Calculations on carbon replacing sulfur (C(S)) in triclinic Ge4SeS3 [P-1] (chemically ordered alloy, 2i site, 3 Ge neighbors, mean bond length 2.43 Å) with r2SCAN+rVV10 with HSE06 band edges yield a transition level ε(0/-1) measured from the VBM of 0.19 eV, a transition level ε(0/-1) measured down from the CBM of 1.43 eV, a transition level ε(-1/-2) measured from the VBM of 0.46 eV and a transition level ε(-1/-2) measured down from the CBM of 1.16 eV.

Calculations on solid La(C11H21Si2)3 (C11H21Si2 has SMILES C[Si](C)(C)c1cc[c-]([Si](C)(C)C)c1) (molecular crystal, space group P21/c, 4 formula units per primitive cell, hypothetical packing copied from the Y analogue) with r2SCAN+rVV10//rev-vdW-DF2 (remark: the same calculation in rev-vdW-DF2 missed its lab check on differences between like compounds) yield an electronic energy change on sublimation (no vibrational terms) of 173.8 kJ/mol and a Δ_subH at 298 K (approximated by static Δ_subE − 2RT) of 168.9 kJ/mol.

With r2SCAN+rVV10, we obtain for cleavage on the (10-10) plane of SnS2 [P-3m1] (1T polytype, cut between atomic planes 1.06 Å apart, with S outermost on both sides) a surface broken bond density D_b of 9.2 per nm² and a P-wave modulus perpendicular to the plane of 135 GPa.

Calculations on Al on Si's site next to interstitial K in α-quartz SiO2 [P3221] (in its lowest form at each charge) with DD-r2SCAN (remark: depends on the cell's size; not checked against measurements) yield a trace of the relaxation volume tensor for q = +1, E_F at the VBM of 43.5 Å^3 and a relaxation volume for q = +1, E_F at the CBM of 64.2 Å^3.

With rev-vdW-DF2//r2SCAN+rVV10, we obtain for the reaction 1/2 O2(g) → O(surface) on O adsorbed at 1.6 per nm² on Ge(100)-(2×1) with one H terminating each dimer atom (surface area of 1.28 nm² per cell) (remark: r2SCAN+rVV10 missed its lab check on metals; a rebuilt layer, which a real surface needn't reach) a mean energy change of the reaction on going from zero to this coverage of -2.53 eV and a coverage-averaged reaction energy, 0.8 nm⁻² → this coverage of -2.61 eV.

Calculations on the reaction Ru(PhEt)(chd)* → Ru(PhEt)* + chd* on Ru(0001) precovered with 7.5 O per nm² (1.59 nm² cell, PhEt: ethylbenzene, chd: 1,3-cyclohexadiene) with RPBE//rev-vdW-DF2 (remark: the path may rise further; any barrier to entering the layer is left out; only an estimate, as no saddle converged) yield an energy of the activated complex relative to the reactant in the gas phase of 2.08 eV.

With r2SCAN on HSE06 geometries, we obtain for a pair made of a boron vacancy and carbon replacing nitrogen (V(B)–C(N)) in zincblende boron nitride (charge 0, spin 1, about C3v symmetry, nucleus: B with 4 N at 1.56 Å, 2.89 Å from the atom with the most spin, mean of 3 alike) (remark: in a test radical the isotropic part was over 25% off the all-electron value) a ¹¹B Fermi contact term A_iso of -1.45 MHz and a ¹¹B anisotropic hyperfine constant b (A∥ = a + 2b) of 0.38 MHz.

Calculations on the etch reaction AgCl(s) + CH3OH(g) → Ag(OCH3)(g) + HCl(g) of bulk AgCl [Fm-3m] with HSE06-D3(BJ)//r2SCAN+rVV10 (remark: only r2SCAN+rVV10 has a lab check's verdict) yield an energy of the overall reaction per atom removed of 4.08 eV.

With LAK on r2SCAN+rVV10 geometries, we obtain for 2H-WSe2 (P63/mmc) with a substitutional Mn_W density of 6.7×10²⁰ cm⁻³ (4.17% of the W sublattice) (layered bulk, q = 0 dopants in a periodic supercell, cell fixed at the host r2SCAN+rVV10 lattice, dopant site mm2, spin-orbit coupling not included) (remark: not checked against measurements; another form is close in energy, and other methods may prefer it) an E_C at 0.25 of K→H minus E_CBM (undoped host) of 0.263 eV, a Δ energy of the conduction valley 0.25 of the way from K to H above the CBM, doped vs. undoped of -0.017 eV and an energy of the K valence-band valley below the valence-band maximum in the undoped host of 0.222 eV.

Calculations on the etch step (*N)3Si(NH2) + HF(g) + HF(g) → (*N)3SiF + HF(g) + NH3(g) (HF replacing NH2, with a second HF as the proton's relay) on β-Si3N4(10-10) with surface group densities of 4.5 nm⁻² for NH2 and 4.5 nm⁻² for NH (simulation cell of 1.32 nm²) with HSE06-D3(BJ)//r2SCAN+rVV10 with a CCSD(T) cluster correction (remark: r2SCAN+rVV10 missed its lab check on barriers; a higher saddle may lie on the way; the saddle covers only a later part of the step; the saddle covers only part of the step) yield a ΔE‡ relative to the adsorbed reactants of 1.10 eV, an E(TS) − E(separated reactants) of -0.51 eV and an energy barrier for the back reaction from the adsorbed product complex of 1.27 eV.

Calculations on an O atom (bonded to 3 Ga; 3.73 Å from the defect) at an O vacancy (charge +2; the missing O was bonded to 3 Ga; nearest metals Ga at 2.1 Å, Ga at 2.4 Å, Ga at 3.0 Å, Ga at 3.1 Å and Ga at 3.6 Å) in amorphous indium-gallium oxide (1:5 In:Ga) with HSE06 on r2SCAN geometries (remark: such values missed their lab check; a learned potential made the glass; includes a lasting rearrangement of the glass) yield a ¹⁷O QCC (C_Q) of 5.16 MHz.

With G0W0 from r2SCAN + r2SCAN relaxation energies, we obtain for antimony replacing aluminum (Sb(Al)) in cubic InAl3P4 [P-43m] (chemically ordered alloy) (remark: the host's gap may be too narrow; not converged with the cell's size; not checked against measurements) a transition level ε(+2/+1) measured from the VBM of 1.21 eV and a transition level ε(+1/0) measured from the VBM of 1.64 eV.